| compound | symmetry | functional | result |
|---|---|---|---|
| tetragonal NaAgS | P4/nmm | DFT (PBEsol) | shear modulus (Hill average) 21.87 GPa; Young's modulus (Hill average) 57.06 GPa; elastic constant C11 83.47 GPa; elastic constant C12 25.44 GPa; elastic constant C13 35.08 GPa |
| PtB | P-3m1 | PET-OMAD-S (machine-learned potential) | shear modulus (Hill average) 62.20 GPa; Young's modulus (Hill average) 168.9 GPa; elastic constant C11 245.4 GPa; elastic constant C12 146.4 GPa; elastic constant C13 166.5 GPa; elastic constant C33 389.8 GPa |
| hexagonal Al$_{3}$PAs$_{2}$ | P6$_{3}$mc | PET-MAD-S 1.6 (machine-learned potential) | shear modulus (Hill average) 42.62 GPa; Young's modulus (Hill average) 106.9 GPa; elastic constant C11 135.7 GPa; elastic constant C12 49.15 GPa; elastic constant C13 31.66 GPa; elastic constant C33 156.9 GPa |
| monoclinic Ru$_{4}$CoNi$_{5}$ | P2/m | MACE-MPA-0 (machine-learned potential) | shear modulus (Hill average) 127.1 GPa; Young's modulus (Hill average) 323.9 GPa; highest zone-centre vibration of the computed cell 254.0 cm⁻¹; energy of mixing from Ru2Co3 and Ru2Ni3 in the R-3m structure 1.886 meV/atom; Poisson's ratio (Hill average) 0.274; longitudinal speed of sound in a polycrystal 6.340 km/s |
| RbLi2InBr4Cl2 | P-1 | DFT (PBEsol) | shear modulus (Hill average) 7.00 GPa; Young's modulus (Hill average) 18.01 GPa; highest zone-centre vibration of the computed cell 296.7 cm⁻¹; energy of mixing from RbLi2InCl6 and RbLi2InBr6 in the R-3 structure 0.041 meV/atom; Poisson's ratio (Hill average) 0.286; longitudinal speed of sound in a polycrystal 2.654 km/s |
| cubic Ba$_{2}$NbSnO$_{6}$ | Fm-3m | MACE-MPA-0 (machine-learned potential) | shear modulus (Hill average) 71.22 GPa; Young's modulus (Hill average) 166.6 GPa; elastic constant C11 185.7 GPa; elastic constant C12 33.09 GPa; elastic constant C44 68.02 GPa; Poisson's ratio (Hill average) 0.169 |
| tetragonal AgTlTe | P4/nmm | MACE-MPA-0 (machine-learned potential) | shear modulus (Hill average) 4.48 GPa; Young's modulus (Hill average) 12.68 GPa; energy relative to the Pnma structure -1.83 meV/atom; Poisson's ratio (Hill average) 0.414; longitudinal speed of sound in a polycrystal 1.946 km/s; transverse speed of sound in a polycrystal 0.745 km/s |
| MgYAuGa | F-43m | PET-MAD-S 1.6 (machine-learned potential) | shear modulus (Hill average) 15.51 GPa; Young's modulus (Hill average) 43.33 GPa; elastic constant C11 92.99 GPa; elastic constant C12 58.52 GPa; elastic constant C44 14.46 GPa; Poisson's ratio (Hill average) 0.397 |
| trigonal ErSc$_{3}$In$_{2}$N$_{6}$ | P3m1 | PET-OMat-S (machine-learned potential) | shear modulus (Hill average) 114.8 GPa; Young's modulus (Hill average) 283.5 GPa; elastic constant C11 349.9 GPa; elastic constant C12 101.8 GPa; elastic constant C13 87.05 GPa; elastic constant C33 351.7 GPa |
| rhombohedral SrNiCu$_{2}$ | R-3m | SevenNet-0 (machine-learned potential) | shear modulus (Hill average) 24.76 GPa; Young's modulus (Hill average) 65.30 GPa; elastic constant C11 148.3 GPa; elastic constant C12 69.53 GPa; elastic constant C13 16.26 GPa; elastic constant C33 83.08 GPa |
| trigonal TiTaSi$_{3}$C$_{5}$ | P3m1 | SevenNet-0 (machine-learned potential) | shear modulus (Hill average) 72.43 GPa; Young's modulus (Hill average) 193.2 GPa; elastic constant C11 309.1 GPa; elastic constant C12 130.5 GPa; elastic constant C13 145.1 GPa; elastic constant C33 285.0 GPa |
| trigonal GaWCN | P3m1 | PET-OMat-S (machine-learned potential) | shear modulus (Hill average) 55.38 GPa; Young's modulus (Hill average) 150.9 GPa; elastic constant C11 258.2 GPa; elastic constant C12 135.2 GPa; elastic constant C13 120.3 GPa; elastic constant C33 398.1 GPa |